{"formula": "zinc on the Al sublattice at the Σ3 (112)[1-10] symmetric tilt grain boundary in NiAl with the CsCl structure", "case": "boundary loaded with 1.24 solute atoms per nm²", "xc": "r2SCAN", "shortest Zn-Ni distance [Å]": 2.46, "shortest Zn-Al distance [Å]": 2.54, "expansion normal to the boundary, relative to the clean one [Å]": -0.01}